InGaZnO₄ (indium gallium zinc oxide) (space group P2/m, No. 10), complex formed by an Al dopant on a Ga site and the Zn vacancy, Ga and Zn ordered in rows, charge -2, atom: O with 1 Al at 1.76 Å, 1 Ga at 1.83 Å and 1 Zn at 2.14 Å, 1.8 Å from the defect by r2SCAN ΔSCF (remark: such values missed their lab check) => O 1s binding energy shift with respect to the corresponding site in the pristine bulk -1.49 eV, O 1s core-level binding energy shift relative to the average over O sites in the perfect crystal -1.22 eV, initial-state term of ΔEB(O 1s) (defective minus perfect crystal, same site) -1.81 eV, screening contribution to the O 1s binding-energy shift with respect to the corresponding site in the pristine crystal 0.32 eV
α-AlF₃(01-12) with one extra AlF₃ formula unit, ligand transfer F* + SiCl(CH3)3 → Cl* + SiF(CH3)3, which hands Cl to the added Al atom (originally bonded to 5 F), 1.92 nm² surface cell by HSE06-D3(BJ)//r2SCAN+rVV10 (remark: r2SCAN+rVV10 missed its lab check on barriers; the barrier may be largely the molecule's release from another site) => reaction barrier with respect to the adsorbed reactant 1.84 eV, relative energy of the transition state, with the separated reactants as zero 0.76 eV, Ea,rev (from the adsorbed products) 1.44 eV, maximum energy climb along the path through desorption, from any state to a later one 1.84 eV
wurtzite aluminium nitride, complex formed by the Al vacancy and H at an interstitial site, charge -2, Cs symmetry, local vibrational mode: the 2nd highest of 3, a bend or wag of H across its bond to N by r²SCAN => kinetic energy distribution (KED) fraction for the H atom in the defect 0.84, normalized kinetic energy distribution (KED) weight in the mode for a neighboring N atom 1.03 Å away from the defect's H 0.10, angle between the c axis and the displacement of the defect H atom 19 °
substitutional S on one Si site 2.5 Å below the Si-terminated (112) surface of tetragonal MoSi₂ by rev-vdW-DF2 => Δz of S from the topmost clean-surface atoms (positive outward) -2.47 angstrom, S off-centering distance 0.07 angstrom, S–Mo nearest-neighbour distance 2.51 angstrom, S–Si nearest-neighbour distance 2.62 angstrom, S Bader charge -0.81 e, maximum displacement of the host atoms 0.30 angstrom
gas-phase ion-pair formation e⁻ + Mg(allyl) → Mg⁺ + allyl⁻ + e⁻ by B2GP-PLYP-D3(BJ)//ωB97X-D3(BJ) (remark: not checked against measurements) => thermochemical reaction threshold ΔE(0 K) 7.66 eV
bare wurtzite ZnO(10-10), ordered monolayer of the thiol C18H38S (R-SH → RS* + H*, R = octadecyl, H* on a surface anion), surface density 3.98 molecules per nm², 2 in each cell by r2SCAN+rVV10 on rev-vdW-DF2 geometries (remark: not checked against measurements) => energy change per molecule on reaction of the gas with the uncoated surface (negative if energy is released) -3.47 eV
a 6-atom Ru cluster on monolayer MoSe2, lowest form found, unreacted with the surface by r2SCAN+rVV10 (remark: this method missed its lab check; the program warned about an electronic state; its magnetic state differs between methods) => binding energy per atom relative to isolated adatoms (positive = bound) 1.47 eV, detachment energy of one atom to an isolated adatom 2.34 eV, per-atom energy with the bulk metal as zero 2.74 eV, Eb = (E_slab + n E_atom − E_cluster/slab)/n 3.93 eV, energy required to break up into separate 3- and 3-atom clusters on the surface 4.18 eV
gas-phase dissociative electron attachment e⁻ + ScCl3(SMe2) → ScCl3⁻ + Me2S by r2SCAN-D4//ωB97X-D3(BJ) (remark: not checked against measurements) => thermochemical reaction threshold ΔE(0 K) -0.47 eV
α-Al2O3 (space group R-3c), Hf on Al's site, charge -1, atom: O with 3 Al at 1.85 to 1.99 Å and 1 Hf at 2.22 Å, 2.2 Å from the defect by HSE06 ΔSCF on r2SCAN geometries (remark: such values missed their lab check) => O 1s BE shift vs. pristine crystal -0.50 eV
short-circuited TiN(111)/Hf₀.₅Zr₀.₅O₂(001)/TiN(111) capacitor with a polar Pca2_1 film and Ti-terminated electrodes, 8 cation planes thick, ordered alloy, rock-salt TiN strained to fit the film, abrupt single-domain model, polarization counted from cubic fluorite, with Ti in place of all the outermost cations at its top interface, at the top electrode by PBEsol with a finer k-mesh on r2SCAN+rVV10 geometries (remark: the same calculation in r2SCAN+rVV10 missed its lab check; sensitive to spin; includes any change in the interface's bonding) => change in electron Schottky barrier height on polarization reversal (P away from minus toward the electrode) 0.53 eV
zinc-blende GeSi, Ta dopant on a Si site by r²SCAN (remark: this charge state isn't settled) => Bader charge of the Ta atom in charge state +1 1.19 e
the gas-phase dissociative electron attachment e⁻ + SiH2F → SiHF⁻ + H by ωB97M-V//ωB97X-D3(BJ) (remark: not checked against measurements) => thermochemical reaction threshold ΔE(0 K) 1.69 eV